First-principles data

Fe3Pt4Ag [#123] | DFT-r2SCAN | shortest Fe–Pt bond length 2.63 Å | shortest Ag–Ag distance 2.76 Å
Ca2P [#225] | r²SCAN+rVV10 | shortest Ca–P bond length 2.94 Å
FeSn2 [#12] | DFT-r2SCAN | shortest Fe–Fe distance 2.43 Å | shortest Fe–Sn bond length 2.64 Å
RbCdCo2Br8 [#148] | r²SCAN+U+rVV10 | shortest Co–Br bond length 2.37 Å | shortest Cd–Br bond length 2.76 Å | shortest Rb–Br bond length 3.72 Å
NaMnI3 [#11] | r²SCAN+U+rVV10 | shortest Mn–I bond length 2.83 Å | shortest Na–I bond length 3.07 Å
TaNi12In3 [#123] | DFT-r2SCAN | shortest Ni–Ni distance 2.54 Å | shortest Ta–Ni bond length 2.54 Å | shortest Ni–In bond length 2.60 Å
CaNiCuAs2 [#119] | DFT-r2SCAN | shortest Cu–As bond length 2.39 Å | shortest Ni–As bond length 2.39 Å | shortest Ca–As bond length 3.15 Å
VPd9Sn2 [#123] | DFT-r2SCAN | shortest Pd–Pd distance 2.73 Å | shortest V–Pd bond length 2.73 Å | shortest Pd–Sn bond length 2.80 Å
Na3La2CeS6 [C2/m] | r²SCAN+rVV10 | shortest Ce–S bond length 2.86 Å | shortest La–S bond length 2.89 Å | shortest Na–S bond length 2.95 Å
CsTlGeTe5 [#140] | r²SCAN+rVV10 | shortest Ge–Te bond length 2.61 Å | shortest Te–Te distance 3.06 Å | shortest Tl–Te bond length 3.52 Å | shortest Cs–Tl bond length 3.84 Å
CuIn2Se3S [P1] | r²SCAN+rVV10 | shortest Cu–S bond length 2.26 Å | shortest Cu–Se bond length 2.39 Å | shortest In–S bond length 2.48 Å
FrLi2Cl3 [Pbcn] | r²SCAN+rVV10 | shortest Li–Cl bond length 2.31 Å | shortest Fr–Cl bond length 3.55 Å